Simulation summary

- GeZr3C3Sn in Amm2: DFT (r2SCAN) electronic density of states near the Fermi level (within about 0.2 eV) 0.325 states/eV per atom
- Ca2RuZnO6 in I4/m, on the lattice of Sr2RuZnO6: DFT (r2SCAN) minimum optical phonon frequency ω_min at the Γ point (imaginary modes negative) -138.8 1/cm
- Nb5MoSn2 in P-4m2: r2SCAN+SOC atomic volume 18.2 Å³/atom
- Cu2HgSnSe2Te2 in Fmm2: DFT (PBEsol) (remark: without LO-TO splitting) maximum zone-center phonon frequency (no LO-TO splitting) 204 1/cm